DFT results

## C20H10O18Sm2 (P-1)
r2SCAN+rVV10 results
electron m* at 12° relative to the c axis: 3.0 m0
electron effective mass at 16° from the normal to the bc plane: 18 m0
effective mass of electrons at an angle of 12° to the crystallographic b axis: 30 m0